crystal; system; theory; remark; shortest bond length N-Ti [Å]; longest bond length N-Ti [Å]; bond length N-Si (to the adsorbate) [Å]
pristine TiN(100); "surface N atom (bonded to 5 Ti, and to Si of the adsorbate; 0.3 Å above the adsorbate-free surface's top heavy atom) beside intact adsorbed SiMe2Cl2, θ = 0.86 nm⁻²"; r2SCAN+rVV10; "partly dissociated, with a bond stretched by over 18%; at best metastable, as a reacted form is lower"; 2.25; 2.40; 1.75